Zr2TiV3N8 (Cm) was studied in r²SCAN, where its mean bond length at the Ti site for 6-fold coordination equals 2.058 Å and its mean bond length at the V site for 6-fold coordination equals 2.019 Å.